Compound, Space group, Case, Functional, Remark, Result, experiment
tetragonal CrSb2, I4/mcm, -, DFT (LDA), -, DOS near EF (about ±0.4 eV) 0.812 states/eV per atom; spin polarisation near the Fermi level 22.21 %; largest single-site spin moment (m_max) 2.244 μ_B, "CrSb2 (marcasite/loellingite type, Pnnm): ordered moment 1.94 μB (for Cr, 4 K, neutron diffraction)"
trigonal TaV3Ga2C2, P3m1, -, DFT (PBEsol), -, electrical resistivity at 300 K 22 μΩ-cm, -
trigonal Li2SiF6, P-31m, -, DFT (PBEsol), -, bulk modulus B0 65 GPa, -
KLi2SbS4, I-42m, -, hybrid DFT (HSE06), -, lowest Γ-point phonon frequency excluding acoustic modes (imaginary reported as negative) 88.50 cm-1, -
CuGeF6, P-1, -0.5% biaxial strain in the (001) plane, DFT (PBEsol), without LO-TO splitting, highest optical phonon frequency at Γ 638 cm-1, -
tetragonal V3MoCu4Al4, I4mm, -, DFT (PBEsol), -, cell volume per atom 13 Å^3/atom, -
hexagonal HfS, P63mc, -, MS1, -, relative energy E_rel (reference: P-6m2 structure) 517.7 meV atom⁻¹, -
tetragonal Mo3GeSi2, P4/mmm, at the lattice parameters of Ru3GeSi2, DFT (PBEsol), -, ρ0 × λ (∥ c) 5.828 10⁻¹⁶ Ω m², -
AuAlS2, Pccm, -, rev-vdW-DF2, without LO-TO splitting, highest optical phonon frequency at Γ 496 cm-1, -
trigonal BaLaCd2Zn2, P-3m1, at the lattice parameters of BaLaAu2Zn2, hybrid DFT (HSE06), -, calculated energy gap 0.0 eV, -
orthorhombic Li3Zr3Pd2PtGa3, Imm2, -, DFT (r2SCAN), -, frequency of the highest optical mode at Γ in the computed cell 405.4 cm-1; excess enthalpy over a mechanical mixture of F-43m LiZrPtGa and F-43m LiZrPdGa 0.493 meV atom⁻¹, -
trigonal Ni2CuGa3, P-3m1, -, SCAN, -, DOS near EF (about ±0.2 eV) 0.282 states/eV per atom, -
orthorhombic La2Ni2Sn, Immm, -, DFT (r2SCAN), -, "mass per unit volume 7.667 g/cm³; mean nearest-neighbour distance 2.760 Å; lattice parameter a 4.449 Å; lattice parameter b 5.775 Å; c 8.664 Å; ⟨dNN⟩ (Ni site, 10-fold coordination) 2.981 Å", -
monoclinic SnWS4, Cm, -, rVV10, -, cell volume per atom 22 Å^3/atom, -
TaNiSi, F-43m, "+2% biaxial strain in the (001) plane, other dimensions held", DFT (r2SCAN), -, lowest Γ-point phonon frequency excluding acoustic modes (imaginary reported as negative) 216.4 cm-1, -
NiAs-type MgO, P63/mmc, -, HSE06+BSE, -, refractive index at 589 nm including excitonic effects 1.804, MgO (Fm-3m): refractive index 1.7 (infrared material)